Simulation summary

Q: What does r2SCAN+rVV10 give for a 6-atom Cu nanocluster on the CH₃-capped Si(111) surface, one CH₃ per top Si atom (lowest form found, unreacted with the surface) (remark: this method missed its lab check)?
A: The energy per atom relative to the bulk metal is 1.88 eV, the per-atom atomization energy of the supported cluster, to free atoms and the bare surface is 2.25 eV, the fragmentation energy into adsorbed clusters of 4 and 2 atoms is 2.70 eV and the fragmentation energy into adsorbed clusters of 3 and 3 atoms is 3.58 eV.